Calculated properties

AM05 run on Al2NiNb [I-4m2], Cd(Al) center (site 2 of 2), dopant: Cd, 10% finished: DOS within ~0.4 eV of EF = 0.749 states/eV per atom
hybrid DFT (HSE06) run on MgCu2O4 [I41/amd] finished: calculated max. energy gap near EF = 2.467 eV, calculated HOMO-LUMO energy gap ΔEHL = 2.467 eV
hybrid DFT (HSE06) run on Pt2La3 [R-3], neutral V(La) center (10-fold site), 30-atom simulation cell (remark: doubtful: a label or description may not fit the structure that was computed) finished: DOS within ~0.4 eV of EF = 0.724 states/eV per atom
DFT (r2SCAN) run on Rh2SrSiGe [Cmme], As(Si) center, 1 out of 6 finished: DOS within ~0.4 eV of EF = 0.514 states/eV per atom
DFT (r2SCAN) run on D019 Ti3Sn [P63/mmc], (0001) surface, 9.4 Å film finished: DOS within ~0.2 eV of EF = 1.367 states/eV per atom
DFT-PBEsol run on ZrIn3Y3Te8 [R-3m], neutral Te(Y) center, 30-atom supercell, referenced to the pure elements finished: formation energy E_f = 4.13 eV
OFR2 run on Sc4Sb2PS [P2/m], neutral Sc vacancy (next to 2 P, 1 S and 3 Sb), 32-atom cell finished: DOS within ~0.4 eV of EF = 0.325 states/eV per atom
BLYP run on (010) Cd5MgTe6 surface [Cm], 6.9 Å thin film finished: E_vac − E_VBM = 5.14 eV
DFT-PBEsol run on Mg2HgZnTe4 [P3m1] finished: harmonic average of the effective mass of holes over crystal directions = 0.178 m₀
DFT (LDA) run on MnNiCl6 [P-31m] finished: highest spin moment of any atom = 2.651 μ_B
PET-OMat-S (machine-learned potential) run on ZnCdSeTe [I212121], P(Se) center (site 2 of 2), 1 out of 8 finished: substitutional energy = 1.30 eV
DFT-PBEsol run on BaH4O2Br2 [C2/c], S substituting for O, 1 in 16 finished: substitutional energy = 3.29 eV
MS-B86bl run on Rb2CdNiF6 [Fm-3m] (remark: not the ground state) finished: highest spin moment of any atom = 1.742 μ_B
optB86b-vdW run on Au3InGaSn [P21/m] finished: DOS within ~0.4 eV of EF = 0.349 states/eV per atom
SOGGA run on InMg6Ba2 [C2/m], La(Ba) center, 1 out of 8 (remark: doubtful: it includes the strain energy of another functional's geometry) finished: substitutional energy = 0.16 eV
DFT-PBEsol run on AlSc3Y2N6 [C2], neutral V(Y) center (site 1 of 2), 48-atom simulation cell finished: calculated max. energy gap near EF = 0.637 eV, calculated HOMO-LUMO energy gap ΔEHL = 0.000 eV
DFT-PBEsol run on Ni2Co2GeSi3 [Pm], neutral V(Si) center (next to 4 Co, 2 Ge and 2 Ni), 32-atom supercell, referenced to the pure elements finished: formation energy E_f = 3.29 eV
DFT-PBEsol run on AuHf4GeN2 [P-6m2] finished: formation energy = -1.21 eV per atom
SevenNet-0 (machine-learned potential) run on PtSrO3 [R-3] finished: Hill-averaged shear modulus GH = 14.22 GPa, E_VRH = 40.82 GPa, elastic tensor component C11 = 142.6 GPa, elastic tensor component C12 = 137.3 GPa, elastic tensor component C13 = 70.61 GPa, elastic tensor component C33 = 131.1 GPa
DFT (r2SCAN) run on NbW2Mo4 [Fmmm], (110) surface, 6.4 Å film finished: calculated bandgap energy = 0.00 eV
PBEsol+SOC run on (10-10) Al2AgCo surface [P-3m1], 9.8 Å thin film finished: net magnetic moment μ = 0.10 μB/atom
HISS run on Al3Ga5P8 [Cm], neutral V(Ga) center (site 1 of 5), 32-atom simulation cell (remark: doubtful: the moment doesn't fit the electron count, so bands are partly filled on this k-mesh) finished: calculated max. energy gap near EF = 1.121 eV, calculated HOMO-LUMO energy gap ΔEHL = 0.000 eV, net spin magnetic moment per cell = 1.5 μ_B, highest spin moment of any atom = 0.438 μ_B
r2SCAN+rVV10 run on (11-20) BiSF surface [P63mc], 4.0 Å thin film finished: calculated Eg (direct) = 2.807 eV
DFT-PBEsol run on Ba5SSe4 [Immm], Cl substituting for Se (site 2 of 2), 1 in 20 finished: substitutional energy = -0.31 eV
HSEsol run on (001) tetragonal gadolinium niobate surface, 5.5 Å thin film finished: net magnetic moment μ = 1.17 μB/atom
hybrid DFT (HSE06) run on Sn4AgSb5 [I4/mmm], neutral V(Sb) center (next to 4 Ag and 2 Sn), 50-atom supercell, referenced to the pure elements (remark: doubtful: it includes the strain energy of another functional's geometry) finished: formation energy E_f = -0.09 eV
hybrid DFT (HSE06) run on BiCuSr [P63/mmc], Cd(Cu) center, 1 out of 8 finished: substitutional energy = 0.80 eV
DFT (r2SCAN) run on RhRu3Y4 [P4/mmm], neutral V(Ru) center (site 1 of 3), 32-atom supercell, referenced to the pure elements finished: formation energy E_f = 0.81 eV
hybrid DFT (HSE06) run on BiCu, Ge(Bi) center (11-fold site) in a sheet, 1 out of 16 finished: work function Φ = 4.02 eV
r2SCAN+D3(BJ)-ATM run on Al4Ga2As3Sb3 [Pm], neutral V(As) center (site 2 of 3), 24-atom simulation cell (remark: doubtful) finished: net spin magnetic moment per cell = 0.333 μ_B, highest spin moment of any atom = 0.044 μ_B
DFT (r2SCAN) run on (100) Ga6Mg2Ba surface [Immm], 6.5 Å thin film finished: calculated bandgap energy = 0.00 eV
DFT (r2SCAN) run on Ta3B2 [P4/mbm] finished: length of lattice vector a = 6.183 Å, cell length c = 3.286 Å; vs experimental value: a = 6.184, c = 3.286 Å (tetragonal, U3Si2 type)